First-principles data

* La2ON (space group I41/amd): r2SCAN net moment 0.0 μB/atom
* Ir2AlB2 (space group I4/mmm): PBE net moment 0.0 μB/atom
* K2LiAlCl6 (space group P-3m1): r2SCAN+rVV10 net moment 0.0 μB/atom
* zincblende ZnO: r2SCAN net moment 0.0 μB/atom; vs experiment: ZnO (P63mc): saturation moment per atom = 0.0045 μB (298 K, defect-induced, 480 nm sputtered oxygen-tuned film; thicker films diamagnetic, SQUID magnetometry)
* Cu3Zn2S4 (space group Pm): PBEsol net moment 0.0 μB/atom
* half-Heusler ZrCoSb: r2SCAN net moment 0.0 μB/atom
* M-SmTaO4: r2SCAN (remark: 4f moments left out) net moment 0.0 μB/atom
* Zr3Co2RuSb3 (space group I-4m2): LDA net moment 0.0 μB/atom
* LiHf2 (space group P-3m1): r2SCAN+rVV10 net moment 0.0 μB/atom
* TbTc2Si2 (space group I4/mmm): r2SCAN (remark: 4f moments left out; the magnetic order is undecided) net moment 0.1 μB/atom
* CaLa3AlSi5 (space group Amm2): r2SCAN net moment 0.0 μB/atom
* Y3InO6 (space group Ia-3): r2SCAN net moment 0.0 μB/atom